Simulation summary

AgTi2(PO4)3 (silver titanium phosphate) (R-3c) by HSE06 hybrid DFT → calculated least direct gap 3.92 eV, density 3.50 g/cm³, energy above competing phases -34 meV/atom
tetragonal BaO2 (I4/mmm) by r2SCAN meta-GGA → calculated least direct gap 2.69 eV
CuZnGeO4 (Imma) by HSE06 hybrid DFT → calculated least direct gap 3.13 eV, density 6.08 g/cm³, energy above competing phases 15 meV/atom
AgZnBeAlTe4 (I-4) by HSE06 hybrid DFT → calculated least direct gap 2.50 eV